Computed values

Within r2SCAN meta-GGA, interstitial Si in BN (F-43m) (neutral) is found to have a d(Si–N) for the 2 closest N atoms of 1.73 Å, a k_stretch(Si–N) for the 2 nearest N atoms of 19.0 eV/Å², a d(Si–N) for the 3rd nearest N atom of 1.78 Å, a Si–N bond-stretching force constant k (3rd closest N atom) of 13.7 eV/Å², an interatomic distance r(Si–N) to the 4th closest N atom of 1.88 Å and a k_stretch(Si–N) for the 4th nearest N of 4.6 eV/Å².